Computed values

With DFT-r2SCAN, we obtain for an In atom (with a share of the trapped electrons; neighbours O at 2.20, 2.20, 2.26, 2.27 and 2.42 Å; nearest metal In at 2.84 Å; 3.72 Å from the defect) at interstitial H (charge -1; as a hydroxyl; nearest metals In at 2.5 Å, In at 2.6 Å, In at 2.7 Å, Ga at 2.8 Å and Ga at 3.1 Å) in amorphous In-Ga oxide (In:Ga = 2:1) (remark: not checked against measurements; a learned potential made the glass; metals trap two of the electrons, and in HSE06 such forms are almost never as stable as charge +1; includes a lasting rearrangement of the glass; without the cell's charged background, about 0.2 eV higher per unit of positive charge; with the core hole its sign may differ) an initial-state indium 1s core-electron binding energy minus its mean value in the film without defects of 0.41 eV and a ΔE_B(In 1s, initial state) with respect to the same site in the defect-free cell of 0.70 eV.